First-principles data

4H-silicon carbide, B_Si–Ga_Si center, 4H polytype, charge -1, spin 1/2, on the hexagonal site of Si and the hexagonal site of Si, about C1 symmetry, nucleus: C with 4 Si at 1.88 to 1.89 Å, 2.96 Å from the atom with the most spin by HSE → A_iso(¹³C) 8.45 MHz, dipolar part of the ¹³C hyperfine interaction, (A∥ − A_iso)/2 6.85 MHz, integrated spin magnetization in the atom's Voronoi volume 0.059 electrons, s-orbital spin population in the atom's PAW sphere 0.002 electrons, PAW-sphere p spin population of the atom 0.037 electrons
carbon (space group Fd-3m, no. 227), Zn_C defect, charge -1, spin 1/2, about C3v symmetry, nucleus: C with 4 C at 1.53 to 1.55 Å, 2.35 Å from the atom with the most spin, mean of 3 alike by r²SCAN on HSE06 geometries (remark: in a test radical the isotropic part was over 25% off the all-electron value) → A_iso(¹³C) 31.1 MHz, dipolar part of the ¹³C hyperfine interaction, (A∥ − A_iso)/2 4.90 MHz